ZrPtGe2 (space group Pmn21), (100) slab, d_slab = 8.2 Å / GGA-PBEsol / specific surface energy: 1.37 J/m²
AuCuSn2 (space group P-6m2), (11-20) slab, d_slab = 8.6 Å / GGA-PBEsol (remark: doubtful: it includes the strain energy of another functional's geometry) / specific surface energy: 1.00 J/m²
ordered ReSi0.5Ge0.5 (space group P21), (100) slab, d_slab = 4.9 Å / GGA-PBEsol (remark: doubtful: it includes the strain energy of another functional's geometry) / specific surface energy: 1.89 J/m²
InGa2Al2As5 (space group Cm), (010) slab, d_slab = 8.2 Å / r²SCAN (remark: doubtful: it includes the strain energy of another functional's geometry) / specific surface energy: 0.71 J/m²
C49 TiSi2 (space group Cmcm), (001) surface, 7.1 Å film / r²SCAN / specific surface energy: 1.72 J/m²
B2 ruthenium monoaluminide (space group Pm-3m), (110) slab, d_slab = 8.5 Å / GGA-PBE / specific surface energy: 2.23 J/m²
SnSTe (space group F-43m), (001) surface, 11.3 Å film / GGA-PBE / specific surface energy: 0.15 J/m²
Al5PAs4 (space group R3m), (11-20) surface, 8.0 Å film / GGA-PBEsol / specific surface energy: 0.82 J/m²
corundum-type In2O3 (space group R-3c), (10-11) surface, 6.9 Å film / GGA-PBE / specific surface energy: 0.81 J/m²
NbReSi (space group P-62m), (10-10) slab, d_slab = 11.9 Å / r²SCAN (remark: doubtful: it includes the strain energy of another functional's geometry) / specific surface energy: 2.68 J/m²
MoAl12 (space group Im-3), (001) surface, 3.8 Å film / DFT-LDA (remark: doubtful: it includes the strain energy of another functional's geometry) / specific surface energy: 1.49 J/m²
Ca2PI (space group R-3m), (11-20) slab, d_slab = 17.2 Å / GGA-PBE / specific surface energy: 0.69 J/m²